(0001) face of beta-Si$_3$N$_4$ carrying 6.0 NH$_2$ sites and 6.0 NH sites per nm², band of the antisymmetric C-H stretch of CH3 bonded to N (the highest in wavenumber of 3 such; one mode per cell) at the reacting site after the step N-H* + HfCp(NMe2)3 → N-Hf(C5H5)(NMe2)2* + HNMe2, lateral cell size 1.5 nm² / rev-vdW-DF2 (remark: the product may have lower forms) / bond length averaged over the stretching bonds: 1.100 angstrom
a-SiO$_2$ (4.1 OH/nm²), band of the C-C stretch of CH bonded to two C (mixed with the bend of CH bonded to two C; the 2nd highest in wavenumber of 4 such; one mode per cell) at the reacting site after the step O-H* + SiPh(OMe)3 → O-SiPh(OMe)2* + MeOH, lateral cell size 1.5 nm² / PBEsol (remark: one small patch, and a learned potential made the glass; the product may have lower forms) / bond length averaged over the stretching bonds: 1.396 angstrom
H-passivated Ge(100)-2×1 surface made up of H–Ge–Ge–H dimers, band of the N-C stretch of CH3 bonded to N (mixed with the C-C stretch of CH3 bonded to C; skeletal bend at Hf bonded to Ge and three N; the lower in wavenumber of 2 such; 3 modes per cell) at the reacting site after the step Ge-H* + Hf(NEtMe)4 → Ge-Hf(NEtMe)3* + HNEtMe, lateral cell size 1.3 nm² / PBEsol (remark: the product may have lower forms) / bond length averaged over the stretching bonds: 1.449 angstrom
fully passivated Si(100)-2×1 with one OH on each dimer atom along one side of the row and one H on each along the other, band of the Si-O stretch of OH bonded to Si (2 modes per cell) at the reacting site before the step O-H* + HfCl4 → O-HfCl3* + HCl, lateral cell size 1.2 nm² / r2SCAN+rVV10 / bond length averaged over the stretching bonds: 1.667 angstrom / Cartesian interatomic force constant along the bond: 23.4 eV/Å²
hydroxylated monoclinic HfO2(-111), with 2.3 terminal OH and 2.3 bridging OH per nm², band of the O-H stretch of hydrogen-bonded OH bonded to two Hf (3 modes per cell), 1.3 nm² cell / rev-vdW-DF2 / bond length averaged over the stretching bonds: 1.012 angstrom
OH-terminated α-Al$_2$O$_3$(0001) with 15.3 bridging OH nm⁻², band of the Si-O stretch of O bonded to two Al and Si (mixed with the skeletal bend at Si bonded to three C and O; one mode per cell) at the reacting site after the step O-H* + SiMe3Cl → O-SiMe3* + HCl, lateral cell size 1.4 nm² / rev-vdW-DF2 (remark: the product may have lower forms) / bond length averaged over the stretching bonds: 1.675 angstrom
hydroxylated (111) surface of bixbyite In$_2$O$_3$ with a bridging OH density of 3.4 nm⁻², band of the antisymmetric Hf-Cl stretch of Cl bonded to Hf (mixed with the skeletal bend at In bonded to six O; antisymmetric In-O stretch of OH bonded to three In; the lower in wavenumber of 2 such; one mode per cell) at the reacting site after the step O-H* + HfCl4 → O-HfCl3* + HCl, lateral cell size 1.8 nm² / PBEsol (remark: the product may have lower forms) / bond length averaged over the stretching bonds: 2.427 angstrom
dimerized 2×1 (100) surface of Si$_{0.5}$Ge$_{0.5}$ with one hydrogen atom chemisorbed on each dimer atom, band of the Si-H stretch of SiH bonded to Ge and two Si (mixed with the Si-H stretch of SiH bonded to two Ge and Si; one mode per cell), lateral cell size 1.2 nm² / PBEsol (remark: one random arrangement of the alloy) / bond length averaged over the stretching bonds: 1.507 angstrom
Ru(0001) with no preadsorbed species, band of the Ru-O stretch of O bonded to Mo and Ru (one mode per cell) at the reacting site after the step MoOCl4 → MoOCl3* + Cl*, lateral cell size 1.0 nm² / r2SCAN+rVV10 (remark: the product may have lower forms) / bond length averaged over the stretching bonds: 2.069 angstrom / Cartesian interatomic force constant along the bond: 6.7 eV/Å² / share of the assigned vibration in the band: 76 %
hydroxylated MgO(111), with 13.1 bridging OH per nm², band of the O-H stretch of weakly hydrogen-bonded OH bonded to three Mg (3 modes per cell) at the reacting site after the step O-H* + HfCl4 → O-HfCl3* + HCl, lateral cell size 0.9 nm² / r2SCAN+rVV10 (remark: the product may have lower forms) / bond length averaged over the stretching bonds: 0.964 angstrom / Cartesian interatomic force constant along the bond: 47.6 eV/Å² / hydrogen-bonded H···Cl separation: 2.26 angstrom
Co(0001) with no preadsorbed species, band of the antisymmetric C-H stretch of CH3 bonded to C (2 modes per cell) at the reacting site after the step EtSH → SEt* + H* (EtSH dissociates at a bond to H), lateral cell size 0.8 nm² / PBEsol (remark: the product may have lower forms) / bond length averaged over the stretching bonds: 1.104 angstrom
Cu(111) with no preadsorbed species, band of the symmetric Hf-Cl stretch of Cl bonded to Hf (one mode per cell) at the reacting site after the step HfCl4 → HfCl3* + Cl*, lateral cell size 0.9 nm² / PBEsol (remark: the product may have lower forms) / bond length averaged over the stretching bonds: 2.320 angstrom
H-covered In0.5Ga0.5P(001)-2×2, band of the P-P stretch of PH2 bonded to P (mixed with the motion of the slab's own bonds; one mode per cell) at the reacting site after the step PH3(g) + H* → PH2* + H2(g) (at a surface P atom; with one H on each dimer), 1.3 nm² cell / rev-vdW-DF2 (remark: the product may have lower forms) / bond length averaged over the stretching bonds: 2.206 angstrom